First-principles data

Within r2SCAN, HfZrCu$_{2}$ (P4mm) is found to have a density of states N(E) averaged over approximately E$_{F}$ ± 0.2 eV of 0.549 states/eV per atom and an average Fermi velocity of 4.938 10⁵ m/s. Ba2Sr2AsSbCl2 (P2/m, no. 10) was studied in r2SCAN, where its average electron effective mass equals 0.44 m₀. MnIr2Ga (P4/mmm) was studied in SevenNet-0 (machine-learned potential) (remark: doubtful: it relaxed to a cell whose proportions differ from the given one's by over 8%), where its lowest optical-branch frequency at the BZ center (negative for an imaginary mode) equals 76.25 cm-1. Within OFR2, Sn$_{3}$Ge$_{2}$Si$_{3}$ (P3m1) (at a pressure of 0.5 GPa) is found to have a density of states N(E) averaged over approximately E$_{F}$ ± 0.2 eV of 0.161 states/eV per atom.